We ran DFT (PBE) on a (111) thin film of NbCd$_{3}$ (thickness ~12 Å, Zn replacing the outermost Cd atoms) and found that its work function is 3.81 eV.